Calculated properties

At the r2SCAN level, Th3O4Se2 in I4/mmm shows a ρ of 9.57 g/cm^3, a signed distance to the hull of all other phases (positive above) of 4 meV/atom and an energy of cohesion of 7.33 eV/atom.
According to r²SCAN+rVV10, Cu2Hg3Cl8 in R-3m has a ρ of 5.59 g/cm^3, a signed distance to the hull of all other phases (positive above) of 32 meV/atom and an energy of cohesion of 2.37 eV/atom.
According to r²SCAN+rVV10, alpha-tin(II) selenide in Pnma has a ρ of 6.04 g/cm^3, a signed distance to the hull of all other phases (positive above) of -92 meV/atom and an energy of cohesion of 3.56 eV/atom. Experimentally, SnSe (Pnma) has a density of 6.18 g/cm³ (theoretical (fully dense) density) and a cohesive energy of 619 kJ/mol (heats of formation).
At the PBEsol level, ReOs3B4 in P-6m2 shows a ρ of 16.19 g/cm^3 and a density of states at the Fermi energy of 0.27 per eV per atom.
At the r2SCAN level, cubic GdNiSb shows a ρ of 8.66 g/cm^3, a signed distance to the hull of all other phases (positive above) of -45 meV/atom and an energy of cohesion of 4.69 eV/atom.
According to r2SCAN, BaSrAuSn in F-43m has a ρ of 6.78 g/cm^3, a signed distance to the hull of all other phases (positive above) of 140 meV/atom, an energy of cohesion of 3.32 eV/atom and a density of states at the Fermi energy of 0.91 per eV per atom.
At the r²SCAN+rVV10 level, PdInCl7 in C222 shows a ρ of 3.05 g/cm^3, a signed distance to the hull of all other phases (positive above) of 32 meV/atom and an energy of cohesion of 2.74 eV/atom.
According to r2SCAN, PbTiF6 in R-3 has a ρ of 5.91 g/cm^3 and an energy of cohesion of 4.88 eV/atom.
At the r2SCAN level, PrCuAl3 in I4mm shows a ρ of 4.97 g/cm^3, a signed distance to the hull of all other phases (positive above) of -25 meV/atom and a density of states at the Fermi energy of 0.26 per eV per atom.
According to r2SCAN, Y2ScNi2 in R-3 has a ρ of 5.37 g/cm^3, a signed distance to the hull of all other phases (positive above) of 24 meV/atom, an energy of cohesion of 4.63 eV/atom and a density of states at the Fermi energy of 0.96 per eV per atom.
According to r²SCAN+U, Pb2CoNbO6 in I4mm has a ρ of 7.98 g/cm^3 and a signed distance to the hull of all other phases (positive above) of 64 meV/atom.
At the r²SCAN+rVV10 level, ThN2H2 in P21/c shows a ρ of 7.84 g/cm^3, a signed distance to the hull of all other phases (positive above) of 30 meV/atom and an energy of cohesion of 5.19 eV/atom. When ThN2H2 (R-3m) is measured, the density is 7.01 g/cm³ (powder, X-ray density).
According to r²SCAN+rVV10, LiOsP in P4/nmm has a ρ of 8.27 g/cm^3, a signed distance to the hull of all other phases (positive above) of 43 meV/atom, an energy of cohesion of 5.10 eV/atom and a density of states at the Fermi energy of 0.25 per eV per atom.
At the r2SCAN level, Pt (platinum) (spin-unpolarized) shows a ρ of 21.19 g/cm^3, an energy of cohesion of 5.68 eV/atom and a density of states at the Fermi energy of 1.916 per eV per atom. Measurements on Pt (Fm-3m) find a cohesive energy of 565.4 kJ/mol. Measurements on Pt (cubic, Fm-3m) find a density of 21450 kg/m³ (293 K).
According to r²SCAN+rVV10, BaPbSnF6 in P4/nmm has a ρ of 6.32 g/cm^3, a signed distance to the hull of all other phases (positive above) of 8 meV/atom and an energy of cohesion of 4.68 eV/atom.
At the r2SCAN level, cubic antiperovskite Ca3GeO in Pm-3m shows a ρ of 3.33 g/cm^3, a signed distance to the hull of all other phases (positive above) of -20 meV/atom and an energy of cohesion of 4.34 eV/atom.
According to r2SCAN, epsilon-Cu3Sb in Pmmn has a ρ of 8.89 g/cm^3, a signed distance to the hull of all other phases (positive above) of 101 meV/atom, an energy of cohesion of 3.45 eV/atom and a density of states at the Fermi energy of 0.27 per eV per atom.
According to r2SCAN, Na4ZnBeO4 in I222 has a ρ of 3.28 g/cm^3 and an energy of cohesion of 3.86 eV/atom.
According to r²SCAN+rVV10, Na3TaBr2F6 in P-3 has a ρ of 3.92 g/cm^3, a signed distance to the hull of all other phases (positive above) of 52 meV/atom and an energy of cohesion of 4.54 eV/atom.
At the r²SCAN+rVV10 level, Sr2ThC6 in C2/c shows a ρ of 4.96 g/cm^3, a signed distance to the hull of all other phases (positive above) of 20 meV/atom, an energy of cohesion of 6.49 eV/atom and a density of states at the Fermi energy of 0.17 per eV per atom.
According to PBEsol, K2MoO4 (potassium molybdate(VI)) in Fddd has a ρ of 2.94 g/cm^3. When K2MoO4 (monoclinic, C2/m) is measured, the density is 3.105 g/cm³ (X-ray powder diffraction).
According to PBE, AcPd in Fm-3m has a ρ of 9.05 g/cm^3, a signed distance to the hull of all other phases (positive above) of 29 meV/atom, an energy of cohesion of 4.47 eV/atom and a density of states at the Fermi energy of 0.55 per eV per atom.
At the r2SCAN level, NpAs2 (neptunium diarsenide) in P4/nmm shows a ρ of 9.78 g/cm^3, a signed distance to the hull of all other phases (positive above) of 8 meV/atom, an energy of cohesion of 4.29 eV/atom and a density of states at the Fermi energy of 0.39 per eV per atom.
At the r²SCAN+rVV10 level, CeTh2O6 in Immm shows a ρ of 9.14 g/cm^3, a signed distance to the hull of all other phases (positive above) of 7 meV/atom and an energy of cohesion of 7.88 eV/atom.
According to r2SCAN, SmMgNi4 in F-43m has a ρ of 7.99 g/cm^3, a signed distance to the hull of all other phases (positive above) of -37 meV/atom and a density of states at the Fermi energy of 0.56 per eV per atom.
According to r²SCAN+rVV10, BaLa2Rh3Si3 in Pmmn has a ρ of 6.72 g/cm^3, a signed distance to the hull of all other phases (positive above) of 64 meV/atom, an energy of cohesion of 5.65 eV/atom and a density of states at the Fermi energy of 0.49 per eV per atom.
At the r²SCAN+rVV10 level, CsCuAu2S2 in C2/m shows a ρ of 6.68 g/cm^3, a signed distance to the hull of all other phases (positive above) of 11 meV/atom and an energy of cohesion of 3.67 eV/atom.
According to r2SCAN, Y3ScO6 in Ia-3 has a ρ of 4.79 g/cm^3, a signed distance to the hull of all other phases (positive above) of 29 meV/atom and an energy of cohesion of 7.19 eV/atom.
At the r²SCAN+rVV10 level, K4InCl5 in I4/m shows a ρ of 2.44 g/cm^3, a signed distance to the hull of all other phases (positive above) of 31 meV/atom and an energy of cohesion of 3.30 eV/atom.
At the optB86b-vdW level, ZrCl (zirconium(I) chloride) in P-3m1 shows a ρ of 4.79 g/cm^3, a signed distance to the hull of all other phases (positive above) of 50 meV/atom and a density of states at the Fermi energy of 0.70 per eV per atom.
At the r²SCAN+rVV10 level, stannite CuZn2GaSe4 shows a ρ of 5.48 g/cm^3, a signed distance to the hull of all other phases (positive above) of 4 meV/atom and an energy of cohesion of 3.36 eV/atom.
According to r²SCAN+rVV10, Pb(HF2)F in P21/m has a ρ of 6.30 g/cm^3, a signed distance to the hull of all other phases (positive above) of 39 meV/atom and an energy of cohesion of 3.84 eV/atom.